compound	space group	method	result
MnCoPd2Cu8	I4mm	MACE-MPA-0 (machine-learned potential)	shear modulus (Hill average) 52.67 GPa; Young's modulus (Hill average) 139.7 GPa; elastic constant C11 183.5 GPa; elastic constant C12 106.3 GPa; elastic constant C13 120.2 GPa; elastic constant C33 151.6 GPa
potassium hexafluororhenate(IV)	P-3m1, #164	r2SCAN	shear modulus (Hill average) 17.48 GPa; Young's modulus (Hill average) 45.08 GPa; elastic constant C11 64.07 GPa; elastic constant C12 24.71 GPa; elastic constant C13 23.98 GPa; elastic constant C33 50.21 GPa
SrBiCuS₂Se	Cmcm, #63	PET-OMat-S (machine-learned potential)	shear modulus (Hill average) 21.55 GPa; Young's modulus (Hill average) 55.65 GPa; Poisson's ratio (Hill average) 0.291; longitudinal speed of sound in a polycrystal 3.580 km/s; transverse speed of sound in a polycrystal 1.943 km/s; elastic Debye temperature 222.5 K
GeGaBiSe	P3m1, #156	r²SCAN+D3(BJ)	shear modulus (Hill average) 17.91 GPa; Young's modulus (Hill average) 45.16 GPa; elastic constant C11 85.27 GPa; elastic constant C12 23.30 GPa; elastic constant C13 18.30 GPa